{"formula": "GeTe", "sg": "R3m", "case": "polar rhombohedral structure, in biaxial tension in (0001), equal strains in the plane, free along its normal", "xc": "DFT-r2SCAN", "initial biaxial modulus [GPa]": 92}